1. intermetallic Cu2RhSn (P4/mmm, No. 123): r²SCAN electric field gradient Vzz at Sn 8.85 ×10²¹ V/m², asymmetry parameter η of the Sn EFG tensor 0.00
2. Y3Ag2 (Pbam): r²SCAN computed bandgap energy 0.00 eV
3. Sr3W5N12 (strontium tungsten nitride) (Ia-3d, No. 230): r²SCAN V/N 13.9 Å³ per atom
4. LaMoN3 (lanthanum molybdenum nitride) (P4mm, No. 99): r²SCAN magnitude of CQ(Mo) 6.75 MHz, highest zero-field quadrupole resonance frequency of the Mo nuclei 2.03 MHz